Computed values

r2SCAN on r2SCAN+rVV10 geometries run on amorphous InGaZnO4 with 6.9 OH per nm², C atom (in C6H18HfN3; bonded to 3 H and N; C-N 1.45 Å; one of 5 alike) of the adsorbed product of the step O-H* + Hf(NMe2)4 → O-Hf(NMe2)3* + HNMe2, coverage 0.86 per nm² (remark: one small patch, and a learned potential made the glass; the surface is metastable, as it has a lower form; the product may have lower forms) finished: atoms-in-molecules (AIM) charge on C in the ground state = 0.39 e, final-state partial charge on C from Bader analysis, including the charge of the core hole = -0.76 e, Bader electrons gained by the adsorbate upon core-hole creation (overestimates the charge transfer) = 0.11, range (max − min) of C 1s shifts over like atoms in the initial-state approximation = 0.37 eV
r2SCAN+rVV10 run on SiH3 adsorbed on hydroxylated α-cristobalite SiO2(101) with 4.9 single Si–OH groups per nm², coverage 0.61 per nm², intact (remark: this method missed its lab check) finished: energy of adsorption, negative when adsorption is favorable = -0.21 eV